First-principles data

[HSE06-D3(BJ)//r2SCAN+rVV10] α-quartz SiO2(0001) with 9.7 geminal silanols per nm², etch step (*O)2SiF2 + ClF3(g) → (*O)SiF3 + *OClF2 (ClF3 breaking the Si-O back bond), 1.44 nm² cell (remark: not checked against measurements): adsorption energy of the pre-reaction complex (negative if exothermic) = -0.47 eV, reaction energy ΔEr (product relative to isolated reactants) = 0.71 eV